Calculated properties

Q: What does RPA+ on HSE06's orbitals give for vacancy-assisted diffusion of substitutional fluorine on oxygen sites in tetragonal ZrO2 (q = +1) (remark: At the highest saddle the closed shell isn't the lowest electronic state; The program warned of excitonic_instability and gap_may_close; this method missed its lab check)?
A: The migration barrier (within the (0 0 1) plane) is 1.81 eV.